[PBEsol] WSiC2 (space group P6_3mc, #186), -3% (11-20) biaxial strain, out-of-plane dimension fixed: calculated band-gap energy = 0.00 eV
[PBE0] CdO (space group F-43m): calculated band-gap energy = 1.48 eV; vs measured: CdO (Fm-3m): optical gap 2.5 eV (direct)